Computed values

DFT-r2SCAN gives Si2 Zn1 Zr2 (C2/c, monoclinic) a volume of 16.8 Å³ per atom.

DFT-PBEsol gives Cd3 Hg1 S4 (R3m, rhombohedral) (on the lattice of HgZn3S4) (remark: doubtful) an orientationally averaged electronic relative permittivity ε<sub>r</sub>,∞ of 7.354 and a directionally averaged long-wavelength refractive index of 2.712.